DFT results

[r²SCAN ΔSCF on r²SCAN+rVV10 geometries] (101) face of alpha-cristobalite SiO2 carrying 4.9 hydroxyls per square nanometre as single silanols, C atom (in C4H10AlO; bonded to H, O and 2 C) of the adsorbed product of the step O-H* + AlMe2(OiPr) → O-AlMe(OiPr)* + CH4, 0.61 nm⁻² coverage (remark: its lab check passed, but had no case like this; the product may have lower forms): core-level C 1s binding energy (from the vacuum level of the adsorbate-free surface, calibrated to one measured line) = 291.72 eV
[LAK on r²SCAN geometries] amorphous Ga-Zn oxide (Ga:Zn = 1:1), O atom (bonded to 1 Ga and 2 Zn; 3.90 Å from the defect) at interstitial H (charge -1; as a hydroxyl; nearest metals Ga at 2.4 Å, Zn at 2.4 Å, Zn at 2.7 Å, Zn at 3.1 Å and Zn at 3.2 Å) (remark: such values missed their lab check; a learned potential made the glass; metals trap two of the electrons, and in HSE06 such forms are almost never as stable as charge +1; includes a lasting rearrangement of the glass): quadrupole coupling C_Q of ¹⁷O = 4.17 MHz
[PBE0-D3(BJ) on r²SCAN+rVV10 geometries] hydrogenated amorphous silicon nitride (SiN:H) with 20% H (modelled as Si44N62H26), one H2 molecule, at one cell's bottleneck, in a ring of 6 Si and 6 N atoms, centred 1.72 Å from the nearest atom of the undisturbed glass, closest contact H to H 1.76 Å (remark: not checked against measurements; the glass is a bond-switching model): barrier to permeation (highest point of the easiest path through the glass, relative to the free gas) = 1.39 eV, barrier to diffusion (highest point of the easiest path through the glass, relative to the lowest site) = 1.49 eV
[optB88-vdW//rev-vdW-DF2] *SiClI3 → *SiI3 + *Cl on t-MoSi2(112) (tetragonal phase, Si-terminated) (remark: the same calculation in rev-vdW-DF2 missed its lab check; an adsorbate has partly split; the barrier may be far too high, as the path may not begin at the reactant's lowest pose; DFT didn't follow the whole path; an earlier saddle may be higher): activation barrier from the adsorbed reactant = 0.81 eV
[r²SCAN+rVV10] isolated slab with 6 metal-atom layers built from bulk ferroelectric Pca21 HfO2 in the (001) orientation, polar axis along c, under -1.5% biaxial strain, 1 OH⁻ adsorbed on the positive surface and 1 H⁺ on the negative surface per 25 Å² cell (remark: not checked against measurements): mean bond length in cation layer 1 (counted from the polarization's positive face) = 2.072 Å, mean bond length in cation layer 2 (counted from the polarization's positive face) = 2.120 Å, mean bond length in cation layer 3 (counted from the polarization's positive face) = 2.119 Å, mean bond length in cation layer 4 (counted from the polarization's positive face) = 2.119 Å, mean bond length in cation layer 5 (counted from the polarization's positive face) = 2.119 Å, mean bond length in cation layer 6 (counted from the polarization's positive face) = 2.086 Å
[scalar-relativistic r²SCAN] pair of neutral Ni and In atoms in vacuum, interaction energy as a fraction of the bare internuclear repulsion, lowest state identified (remark: not checked against measurements): screening function (0.3 Å apart) = 0.131, screening function (0.35 Å apart) = 0.102, screening function (0.4 Å apart) = 0.0815, screening function (0.45 Å apart) = 0.0662, screening function (0.5 Å apart) = 0.0530, screening function (0.6 Å apart) = 0.0334
[DFT-r2SCAN] GaAs (F-43m), under a constant hydrostatic tension of 2 GPa, in tension along [100], other stresses relaxed, stress and strain counted from the hydrostatic state: transverse strain (along [010], at 15% tensile strain) = -2.7 %, transverse strain (along [010], at 17.5% tensile strain) = -2.9 %, transverse strain (along [010], at 20% tensile strain) = -3.1 %, transverse strain (along [010], at 22.5% tensile strain) = -3.3 %, transverse strain (along [010], at 25% tensile strain) = -3.4 %, transverse strain (along [010], at 27.5% tensile strain) = -3.7 %
[optB88-vdW//rev-vdW-DF2] Ta((CH3)3CN)(N(CH3)2)2N adsorbed on N-terminated ε-TaN(10-11) (remark: the same calculation in rev-vdW-DF2 missed its lab check): formation energy (against Ta(s), CH4(g), NH3(g) and H2(g)) = 0.62 eV
[ωB97X-D3(BJ)] reaction IrCl3(g) + SiH4(g) → Ir(SiH3)Cl2(g) + HCl(g): transition-state entropy at 298 K and 1 bar (relative to the separated reactants, triplet path, step 2 of 2) = -135.0 J/(mol K), zero-point contribution to the transition-state enthalpy (relative to the separated reactants, triplet path, step 2 of 2) = -1.2 kJ/mol
[LAK + defect scattering theory] NiAl (Pm-3m), Ru on Al's site (remark: not checked against measurements): residual resistivity in the dilute limit = 12.8 μΩ cm per at.%
[LAK on r²SCAN geometries] amorphous In-Ga-Zn oxide (In:Ga:Zn = 5:1:6), Zn atom (neighbours O at 1.88, 1.93 and 1.95 Å; nearest metal In at 2.73 Å; 1.98 Å from the defect) at an O vacancy (charge +1; the missing O was bonded to 1 In and 3 Zn; nearest metals In at 1.6 Å, Zn at 2.0 Å, Zn at 2.2 Å, Zn at 2.6 Å and Zn at 3.0 Å) (remark: not checked against measurements; a learned potential made the glass; the isotropic part lacks core polarization; this form is never the stable one in HSE06): isotropic ⁶⁷Zn hyperfine coupling = 48.9 MHz, principal ⁶⁷Zn hyperfine value (smallest in size) = 37.9 MHz, principal ⁶⁷Zn hyperfine value (middle in size) = 44.9 MHz, principal ⁶⁷Zn hyperfine value (largest in size) = 63.9 MHz
[DFT (LDA)] yttrium- and antimony-doped TiO2 anatase (1 Y and 1 Sb in place of titanium in 8 formula units), most stable configuration found, fully relaxed cell, monoclinic Cm, parent anatase axes with a ≤ b, monodomain, constant strain, T = 0 K (remark: the same calculation in r2SCAN+rVV10 missed its lab check; functionals disagree on whether it's polar; the cell is polar, so this may be a frozen ferroelectric's response): lowest principal static permittivity = 19.3, middle principal static permittivity = 32.1, highest principal static permittivity = 92.6